DFT results

Bi₂Ra₄O₉ in P1̄ by DFT-r2SCAN → E_form -2.05 eV per atom
RbNaCoMnSe3 in Cm by DFT-r2SCAN → E_form -0.96 eV per atom
WTaZr₃N₃ in P4/nmm by DFT-r2SCAN → shear modulus 130.2 GPa, Young's modulus 334 GPa
ScLaSr₃N₄ in P1̄ by DFT-r2SCAN → E_form -1.18 eV per atom
Hg₂Rb₃Cl₇ in I4/mmm by HSEsol → V/N 30.2 Å³/atom
(312̄) Cr₆La₆O₁₇ surface in C2 by r²SCAN+U → surface energy σ 1.42 J/m^2
SnInV₆ in Amm2 by DFT-r2SCAN (remark: the magnetic order is undecided) → magnetic moment 0.04 μ_B/atom
Al₂MgSe₄ in Pm by r²SCANh → calculated minimum direct energy gap 2.27 eV, crystallographic density Dx 3.66 g cm⁻³, decomposition energy (negative if stable) 61 meV/atom
Nb₃CrSe₈ in P3̄m1 by r²SCAN+rVV10 (remark: the magnetic order is undecided) → magnetic moment 0.00 μ_B/atom
Ti₈Si in R32 by DFT-r2SCAN → V/N 16.7 Å³/atom
Cu₂AgSbO₄ in C2/c by r²SCAN+rVV10 → calculated bandgap energy 0.18 eV
Hf2VN4 in P-1, no spin by DFT-r2SCAN → crystallographic density Dx 8.81 g cm⁻³, cohesive energy Ec 6.75 eV per atom
SrLa2Re4O12 in Pm by DFT-HSE06 → highest magnetic moment on any atom 1.26 Bohr magnetons, spontaneous magnetization 0.00 T, energy gain of the FM state over the most stable alternative spin configuration -403 meV per magnetic atom
HfS₂ in P6₃/mmc by r²SCAN+rVV10 → E_form -1.56 eV per atom
Ti₂ZrC in I4/mmm by DFT-r2SCAN → E_form -0.45 eV per atom
ScPmSiO₅ in P2₁2₁2₁ by DFT-r2SCAN → E_form -3.53 eV per atom
WZr in Imma by DFT-r2SCAN → V/N 19.1 Å³/atom
RuTcO4 in P21, double counting: fixed, bands: r2scan, kelvin: 600 by r²SCAN+DMFT at 600 K with a fixed double counting → share of the density of states projected onto magnetic ions at the poorer gap edge in dynamical mean-field theory (0 if there is no gap or a wide band sets it) 0.00 %
In₄Zn₂HgSe₉ in C2 by r²SCAN+rVV10 → V/N 26.9 Å³/atom
CsLi3TiS4 in P-43m by HSEsol → calculated bandgap energy 3.91 eV
WScAs₃ in Cm by r²SCAN+rVV10 → E_form -0.61 eV per atom
HgMn₄ in I4/m by DFT-r2SCAN → E_form 0.04 eV per atom
SnMnS₂ in Pm by r²SCAN+rVV10 → crystallographic density Dx 4.20 g cm⁻³, decomposition energy (negative if stable) 32 meV/atom, cohesive energy Ec 4.05 eV per atom
Co₂As in Pnma by DFT-r2SCAN → compression modulus 160 GPa
V₃O₄ in Fmmm by r²SCAN+U → compression modulus 200 GPa
Zr₃TlF₁₃ in P3̄m1 by DFT-HSE06 → calculated bandgap energy 5.97 eV
V₂Rh₃O₁₀ in P4₂/mnm by r²SCAN+rVV10 → crystallographic density Dx 6.28 g cm⁻³, decomposition energy (negative if stable) 14 meV/atom, cohesive energy Ec 5.43 eV per atom, DOS at the Fermi level 0.04 per eV per atom
CoCu₂SbO₅ in P2₁/c by r²SCAN+U+rVV10 (remark: the magnetic order is undecided) → magnetic moment 0.22 μ_B/atom
AlMgCsF₆ in Imma by DFT-r2SCAN → magnetic moment 0.00 μ_B/atom
NiLa₂Ba₂As₄ in P6₃/mmc by DFT-r2SCAN → crystallographic density Dx 5.72 g cm⁻³, decomposition energy (negative if stable) 125 meV/atom, cohesive energy Ec 4.40 eV per atom, DOS at the Fermi level 0.72 per eV per atom
Fe₃WGe₄ in R3 by r²SCAN+rVV10 → crystallographic density Dx 9.65 g cm⁻³, decomposition energy (negative if stable) 151 meV/atom, cohesive energy Ec 4.82 eV per atom, DOS at the Fermi level 0.53 per eV per atom
AlCu₅Na₂Cs₄F₂₄ in P1̄ by r²SCAN+U → highest magnetic moment on any atom 1.22 Bohr magnetons, spontaneous magnetization 0.04 T, energy gain of the FM state over the most stable alternative spin configuration -77 meV per magnetic atom